{"formula": "bare Cu(111)", "case": "surface Cu atom (bonded to 9 Cu, and to Mo of the adsorbate; 0.2 Å below the adsorbate-free surface's top heavy atom) beside the adsorbed product of the step MoF6 → MoF5* + F*, coverage 1.14 per nm²", "xc": "r2SCAN+rVV10", "remark": "may be in another magnetic state; the product may have lower forms", "shortest bond length Cu-Cu [Å]": 2.38, "longest bond length Cu-Cu [Å]": 2.58, "bond length Cu-Mo (to the adsorbate) [Å]": 2.55}